According to r2SCAN, Mg5ZnGeO8 (space group Immm) has a ΔE_mix vs. Fm-3m Mg6GeO8 and Fm-3m Zn6GeO8 of -1.028 meV atom⁻¹. At the PBEsol+D3(BJ) level, a (11-20) film of BeZnS2 (about 7 Å thick ({110} on the underlying cubic axes), with Se for the outermost S) shows an electron affinity of 3.2 eV. At the PBEsol level, B3P2As (space group P3m1, trigonal) shows a calculated maximum gap around the Fermi energy of 0.959 eV and a calculated electronic gap between occupied and empty levels of 0.959 eV. At the PBEsol level, Pt3Ni2Al (space group Cmmm, orthorhombic) shows a mean atomic volume of 13 Å3/atom. At the SCAN level, Ba2SiTe4 (space group Ama2) shows an electron band mass of 0.41 m₀. At the LDA level, a 2D form of TaSn3S8 (space group C2/m, monoclinic) (1-layer) shows a calculated bandgap energy of 0.0 eV. According to HSE06, AgCu5Sn2 (space group Pmm2) has an electronic DOS in a window of about ±0.4 eV centered on the Fermi energy of 0.200 states/eV per atom. According to PBEsol, YTaN2(010) (space group Pnma, orthorhombic) (4.8 Å thin film) has a WF of 3.3 eV. At the BEEF-vdW level, Ba2Rh (space group P-3m1, trigonal) (remark: doubtful: it includes the strain energy of another functional's geometry) shows an E_form of -0.2 eV per atom. At the SevenNet-0 (machine-learned potential) level, Zr4AgZn (space group P4/mmm, tetragonal) shows a mean atomic volume of 21 Å3/atom. According to rev-vdW-DF2, a sheet of WSeTe (space group C2/m) (1 layer) has an electronic DOS in a window of about ±0.2 eV centered on the Fermi energy of 0.273 states/eV per atom. At the r2SCAN+D3(BJ) level, F substituting for N (next to 1 C) in CuC2N3 (space group Cmcm) (4.17% F) (remark: doubtful) shows a lattice parameter a of 3.377 angstrom, a lattice parameter c of 15.58 angstrom and an atomic volume change ΔΩ/Ω0 of 1.258 %. At the r2SCAN+rVV10 level, FeIrO4 (space group I41md, tetragonal) shows an electronic DOS in a window of about ±0.4 eV centered on the Fermi energy of 0.410 states/eV per atom, a spin polarization P close to the Fermi level of 27.45 % and a largest on-site spin moment of 3.836 μB. According to PBEsol, a Ge-on-Al substitution in HfPdAgAl (space group F-43m, cubic) (1-in-8 replacement) has an electronic DOS in a window of about ±0.4 eV centered on the Fermi energy of 0.371 states/eV per atom. According to optB88-vdW, a S-on-C substitution in 2H-silicon carbide (space group P63mc, hexagonal) (1-in-18 replacement) has a R(589 nm) of 11.28 %, a n(589 nm) of 2.000, an extinction coefficient k at 589 nm of 0.129 and an extinction coefficient k at 193 nm of 2.318. At the HSE06 level, an In-on-Sn substitution in a sheet of SnAt2 (1-in-12 replacement) shows an electron affinity of 4.6 eV. According to PET-OMat-S+D3(BJ) (machine-learned potential), Hf3S5Te (space group R3, rhombohedral) has a Voigt–Reuss–Hill shear modulus of 25.55 GPa, an E_VRH of 61.27 GPa, an elastic stiffness constant C11 of 120.5 GPa, an elastic stiffness constant C12 of 20.06 GPa, an elastic stiffness constant C13 of 8.24 GPa and an elastic stiffness constant C33 of 38.72 GPa. At the v2-sregTM level, a neutral N-on-P antisite in Ga2Al2N3P (space group R3m) (32-atom cell) shows an electronic DOS in a window of about ±0.4 eV centered on the Fermi energy of 0.054 states/eV per atom. At the r2SCAN+SOC level, MgZr3Pt2PdAl2(010) (space group Amm2, orthorhombic) (6.2 Å thin film) shows a surface energy of 2.2 J/m^2. According to r2SCAN, MoRhCo2 (space group P3m1, trigonal) has a lattice parameter a of 2.669 angstrom, a lattice parameter c of 8.403 angstrom, a crystal density of 10.15 g/cm^3, an average nearest-neighbor distance ⟨dNN⟩ of 2.531 angstrom and a smallest interatomic separation of 2.409 angstrom. At the PET-OMAD-S (machine-learned potential) level, La2AsTe (space group R-3m) shows a Voigt–Reuss–Hill shear modulus of 21.79 GPa, an E_VRH of 58.75 GPa, an elastic stiffness constant C11 of 94.05 GPa, an elastic stiffness constant C12 of 37.68 GPa, an elastic stiffness constant C13 of 59.68 GPa and an elastic stiffness constant C33 of 78.34 GPa. According to GAM, MgSc2N (space group P63/mmc, hexagonal) has an electronic DOS in a window of about ±0.2 eV centered on the Fermi energy of 0.966 states/eV per atom. At the r2SCAN level, substitutional Zn in hcp iron (1-in-36 replacement) shows an electronic DOS in a window of about ±0.4 eV centered on the Fermi energy of 0.977 states/eV per atom, a spin polarization P close to the Fermi level of -71.09 %, a total spin moment ms of the cell of 90.26 μB and a largest on-site spin moment of 2.625 μB. According to HSE06, the (110) surface of Co2Pt3 (space group I4/mmm) (3.8 Å film) has a total magnetic moment per atom of 1.2 Bohr magnetons per atom. At the r2SCAN+D3(BJ) level, Cd2Zn3S5(010) (space group Cm, monoclinic) (5.8 Å thin film) shows an electron affinity of 3.6 eV. At the PBEsol level, a neutral Mo vacancy (site 1 of 6) in TiNbMo14 (space group Cmmm, orthorhombic) (pure-element reservoirs, 32-atom supercell) shows an energy of formation of 3.8 eV. According to PBEsol, Sc5CN4(110) (space group I4/m, tetragonal) (10.1 Å thin film) has a surface energy of 2.0 J/m^2. According to PBEsol, L12 Pt3Sn (space group Pm-3m) has an electronic DOS in a window of about ±0.2 eV centered on the Fermi energy of 0.309 states/eV per atom and an average Fermi velocity of 3.112 10⁵ m/s. At the HSE06 level, Ti5Ga11 (space group P4mm, tetragonal) shows an E_form of -0.4 eV per atom. At the optB88-vdW level, the (100) surface of Sr2MnO3F (space group P4/nmm) (3.8 Å film) (remark: not the ground state) shows a total magnetic moment per atom of 0.6 Bohr magnetons per atom. At the HSE06 level, Ta3V3O13 (space group Cm, monoclinic) shows a calculated maximum gap around the Fermi energy of 1.955 eV, a calculated electronic gap between occupied and empty levels of 1.955 eV and a largest on-site spin moment of 1.599 μB. According to r2SCAN, the (100) surface of LaIrZn (space group Pnma) (10.6 Å film) has a surface energy of 1.5 J/m^2.